First-principles data

At the DFT-HSE06 level, Lu3GaN (Pm-3m) shows a mean density of states in a window of roughly ±0.2 eV centred on E_F of 0.305 states/eV per atom.
At the DFT-PBEsol level, Cd3HgS2Se2 (R3m) (+3% biaxial strain in the (10-10) plane) shows an E_strained − E_unstrained of 10.94 meV per atom and a ⟨σ_∥⟩ (tension positive) of 2.183 GPa.
According to HSE06+BSE, Mg4Si3GeN8 (P1) has an index of refraction n at a wavelength of 589 nm accounting for electron-hole attraction of 2.190.
At the MACE-MPA-0 (machine-learned potential) level, MgAgZn (Imma) shows a lowest zone-center optical phonon frequency (negative if imaginary) of 36.95 cm⁻¹.
At the DFT-PBEsol level, Cd2Zn3S2Se3 (Imm2) (-0.75% uniaxial strain along [010]) shows an E_strained − E_unstrained of 0.273 meV per atom and a uniaxial tensile stress (negative in compression) of -0.504 GPa.
At the r2SCAN0 level, Sc5Ga3N8 (R-3m) shows a computed E_gap of 2.96 eV.
At the DFT-r2SCAN level, Sc2O2S (P-3m1) (-4.5% uniaxial strain along [0001]) shows a lowest zone-center optical phonon frequency (negative if imaginary) of 207.2 cm⁻¹, a direction-averaged lattice contribution to the thermal conductivity at 300 K of 17.42 W/m-K, a 300 K lattice thermal conductivity (LTC) transverse to the c axis of 18.21 W/m-K, a lattice thermal conductivity parallel to c (300 K) of 15.84 W/m-K and an average κ_L at 300 K (isotopically pure) of 17.54 W/m-K.
According to DFT-r2SCAN, CsK2I3 (P-3m1) has a lowest zone-center optical phonon frequency (negative if imaginary) of 38.40 cm⁻¹.
According to MGGAC, SrGa4O7 (C2/c) has a computed E_gap of 3.53 eV.
According to PET-OMAD-S (machine-learned potential), ZrTaAu8 (Cmmm) has a compression modulus of 161 GPa.
According to SCAN, AlB3SbAs3 (Pm) has a computed E_gap of 0.75 eV.
At the DFT-r2SCAN level, tetragonal SiS2 (I-42d) (-0.5% uniaxial strain along [100]) shows a lowest zone-center optical phonon frequency (negative if imaginary) of 125.2 cm⁻¹.